DFT results

[PET-OMat-S (machine-learned potential)] Sn₄PbTe₅ (R3̄m): ΔHf = -0.32 eV atom⁻¹
[r2SCAN+SOC] Hf2CuC (P63/mmc): ΔHf = -0.51 eV atom⁻¹
[LDA] In2AlGaSbAs3 (Cm): ΔHf = -0.22 eV atom⁻¹
[optB86b-vdW] ScSbSe₃ (P2₁/m) (remark: doubtful: it includes the strain energy of another functional's geometry): ΔHf = -0.99 eV atom⁻¹
[r2SCAN] Sc4In2YN7 (R3m): ΔHf = -1.48 eV atom⁻¹
[r2SCAN] Cd₂Mg₂Cs₄As₃P (Fmm2): ΔHf = -0.68 eV atom⁻¹
[MACE-MPA-0 (machine-learned potential)] La4ZrPb3O4 (I4mm): ΔHf = -2.11 eV atom⁻¹
[SG4] Sb₂S₂Se (R3̄m) (remark: doubtful: it includes the strain energy of another functional's geometry): ΔHf = -0.21 eV atom⁻¹
[AM05] ScZnGaAl (Pmmm): ΔHf = -0.48 eV atom⁻¹
[MACE-MPA-0 (machine-learned potential)] AuAlO2 (Pna21): ΔHf = -1.83 eV atom⁻¹
[r2SCAN] InLuYO₂ (I4mm): ΔHf = -2.67 eV atom⁻¹
[MS-B86bl] TaHfNbC₃ (Imm2): ΔHf = -0.74 eV atom⁻¹